DFT results

formula & space group & theory & result & observed \\
\hline
K3SiO3(NH2) & P-1 & r²SCAN & density 2.47 g/cm³; energy above competing phases -5 meV/atom; cohesive energy 4.22 eV/atom & - \\
CaSc4O6 & Cmcm & r²SCAN & density 4.11 g/cm³; energy above competing phases 50 meV/atom; cohesive energy 6.67 eV/atom; states at Fermi level 0.32 per eV per atom & - \\
magnesium palladium fluoride (MgPdF$_{6}$) & R$\bar{3}$ & r2SCAN+rVV10 & density 4.38 g/cm³; energy above competing phases -68 meV/atom; cohesive energy 3.84 eV/atom & density 4.21 g/cm³ (LiSbF6 type, X-ray) \\
bismuth tungsten oxide (Bi$_{6}$WO$_{12}$) & R$\bar{3}$ & r2SCAN+rVV10 & density 9.38 g/cm³; energy above competing phases 16 meV/atom; cohesive energy 4.64 eV/atom & - \\
LiNd(SO$_{4}$)$_{2}$ & P$\bar{1}$ & r²SCAN & density 3.81 g/cm³; energy above competing phases 14 meV/atom & LiNd(SO4)2 (β): density 3.41 g/cm³ (powder, 298 K, X-ray density, X-ray diffraction) \\
InSiS$_{3}$ & P$\bar{3}$1m & r²SCAN & density 3.45 g/cm³; energy above competing phases 14 meV/atom; cohesive energy 3.91 eV/atom & - \\
Cr-Ir-Zn compound CrIr$_{2}$Zn & P4/mmm & r²SCAN & density 15.33 g/cm³; energy above competing phases 20 meV/atom; cohesive energy 5.06 eV/atom; states at Fermi level 0.58 per eV per atom & - \\
Ag$_{2}$ZnGeSe$_{2}$S$_{2}$ & C2 & r2SCAN+rVV10 & density 5.28 g/cm³; energy above competing phases 42 meV/atom; cohesive energy 3.34 eV/atom & - \\
scandium sulfide (Sc$_{5}$S$_{7}$) & C2/m & r²SCAN & density 3.22 g/cm³; energy above competing phases 51 meV/atom; cohesive energy 5.55 eV/atom; states at Fermi level 0.17 per eV per atom & - \\
orthorhombic BiCrO$_{3}$ & - & r2SCAN+U+rVV10 & density 8.88 g/cm³; energy above competing phases 1 meV/atom & BiCrO3 (perovskite, C2/c): density 8.715 g/cm³ (from unit-cell volume) \\
hafnium niobium nitride (Hf$_{5}$NbN$_{6}$) & C2/m & GGA-PBEsol & density 13.13 g/cm³; energy above competing phases 28 meV/atom; states at Fermi level 0.29 per eV per atom & - \\
BaCuSF & P4/nmm & r2SCAN+rVV10 & density 5.60 g/cm³; energy above competing phases -16 meV/atom; cohesive energy 4.88 eV/atom & - \\